When LiMg3Ti7PO16 [P1] is calculated with r²SCAN+U, the density is 3.84 g/cm³ and the energy above competing phases is 139 meV/atom.
When Sc2GeTe4 [C2/m] is calculated with r²SCAN+rVV10, the density is 5.42 g/cm³, the energy above competing phases is 52 meV/atom and the cohesive energy is 4.21 eV/atom.
When La4Ir2Se [R-3m] is calculated with optB86b-vdW, the density is 8.16 g/cm³, the energy above competing phases is 38 meV/atom and the states at Fermi level is 0.28 per eV per atom.
When Na2Hf6Ga3N4 [P3m1] is calculated with r²SCAN+rVV10, the density is 9.56 g/cm³, the energy above competing phases is 127 meV/atom, the cohesive energy is 5.85 eV/atom and the states at Fermi level is 0.42 per eV per atom.
When SnNF [P-3m1] is calculated with vdW-DF-cx, the density is 5.08 g/cm³.
We ran r²SCAN+rVV10 on Ag12Ti5SnS18 [P1] and found that its density is 5.18 g/cm³, its energy above competing phases is 37 meV/atom and its cohesive energy is 4.07 eV/atom.
When LiInSe2 (Pna21) is measured, the density is 4.47 g/cm³ (orthorhombic). When LiInSe2 (LISe) [Pna21] is calculated with r²SCAN+rVV10, the density is 4.48 g/cm³, the energy above competing phases is -54 meV/atom and the cohesive energy is 3.44 eV/atom.
When ordered Ge0.5Si0.5Te0.5Se1.5 [P1] is calculated with r2SCAN meta-GGA, the density is 4.36 g/cm³, the energy above competing phases is 32 meV/atom and the cohesive energy is 3.39 eV/atom.